compound  symmetry  method  result
Mg8Pd2Zn intermetallic  Cm, monoclinic  DFT-r2SCAN  ε_2 at 0.5 eV excluding the intraband (Drude) term 138; ε_2 at 0.75 eV excluding the intraband (Drude) term 58; ε_2 at 1 eV excluding the intraband (Drude) term 30; ε_2 at 1.25 eV excluding the intraband (Drude) term 21; ε_2 at 1.5 eV excluding the intraband (Drude) term 19; ε_2 at 2 eV excluding the intraband (Drude) term 18
hafnium niobium boride Hf3Nb2B6  Cmmm, orthorhombic  DFT-r2SCAN  electronic density of states at the Fermi level N(E_F) 0.25 per eV per atom
ruthenium iridium silicide RuIrSi2  Cm, monoclinic  DFT-r2SCAN  ε_2 at 3 eV excluding the intraband (Drude) term 21; ε_2 at 5 eV excluding the intraband (Drude) term 11
NbW6Mo intermetallic  Cmmm, orthorhombic  DFT-r2SCAN  absorption cross section per unit volume of a small sphere in water from 400 to 700 nm 11 μm²/μm³; absorption cross section per unit volume of a small sphere in water from 700 to 1350 nm 4.4 μm²/μm³
VRhZn intermetallic  P4/nmm, tetragonal  DFT-r2SCAN  magnetic moment 0.0 μB per atom
YRhIrGe2  P4/nmm  DFT-r2SCAN  computed bandgap energy 0.0 eV
thallium silver titanium selenide Tl2Ag2TiSe4  C222, orthorhombic  r2SCAN+rVV10 shifted to the HSE06 gap  refractive index n_a at 589 nm 3.33; RI at 589 nm (along b) 3.54; real part of the refractive index for E ∥ c at 589 nm 3.27
MgZr2Ga9 intermetallic  P4/mmm, tetragonal  DFT-r2SCAN  number of electrons in occupied 4d states per Zr atom 3.3; barycentre of the filled part of the Zr 4d band referenced to the Fermi energy -2.78 eV; number of electrons in occupied 4s states per Ga atom 1.1; barycentre of the filled part of the Ga 4s band referenced to the Fermi energy -6.36 eV; number of electrons in occupied 4p states per Ga atom 2.1; barycentre of the filled part of the Ga 4p band referenced to the Fermi energy -4.06 eV
Ta3Nb3Rh2 intermetallic  Pmm2, orthorhombic  DFT-r2SCAN  number of electrons in occupied 5d states per Ta atom 3.9; barycentre of the filled part of the Ta 5d band referenced to the Fermi energy -2.37 eV; number of electrons in occupied 4d states per Nb atom 4.2; barycentre of the filled part of the Nb 4d band referenced to the Fermi energy -2.36 eV; number of electrons in occupied 4d states per Rh atom 8.1; barycentre of the filled part of the Rh 4d band referenced to the Fermi energy -3.33 eV
potassium silver fluoride K2AgF5  C2/c, monoclinic  DFT-r2SCAN  m_h* (∥ b) 20 m₀; effective mass of holes at 7° to the c-axis 38 m₀
filled skutterudite TbRu4P12  -  DFT-r2SCAN  absorption cross section per unit volume of a small sphere in water from 400 to 700 nm 5.6 μm²/μm³; absorption cross section per unit volume of a small sphere in water from 700 to 1350 nm 1.6 μm²/μm³
Na5Pr4Si4O16F  I-4, tetragonal  DFT-r2SCAN  avg. Bader charge (Na) 0.89 e; avg. Bader charge (Pr) 2.28 e; avg. Bader charge (Si) 3.29 e; avg. Bader charge (O) -1.62 e; avg. Bader charge (F) -0.86 e
Y4Ni13C4  Cmmm  DFT-r2SCAN  bulk elastic modulus 170 GPa
Y3Rh4In intermetallic  P4/mmm, tetragonal  DFT-r2SCAN  wavelength of the reflectance dip 440 nm; reflectance at the dip minimum 37 %
Pt3Al5Si  C2/c  DFT-r2SCAN  ε_2 at 3 eV excluding the intraband (Drude) term 3.7; ε_2 at 5 eV excluding the intraband (Drude) term 7.7
sodium cerium bismuth sulfide Na2CeBiS4  P2/m, monoclinic  DFT-r2SCAN  number of electrons in occupied 3p states per S atom 4.8; occupied S 3p band center relative to the valence band maximum -3.25 eV